DFT results

| Formula | Method | Remark | Exchange rate per path with a surface atom at 25 °C [s⁻¹] | Exchange rate per path with a surface atom at 100 °C [s⁻¹] | Exchange rate per path with a surface atom at 250 °C [s⁻¹] | Exchange rate per path with a surface atom at 400 °C [s⁻¹] |
|---|---|---|---|---|---|---|
| lone Ru adatom on 3% biaxially compressed Cu(100) | transition-state theory on RPBE with r²SCAN+rVV10's prefactor | not checked against measurements; the prefactor is assumed, and may be tenfold off | 6.8 | 1600 | 760000 | 2.4e+07 |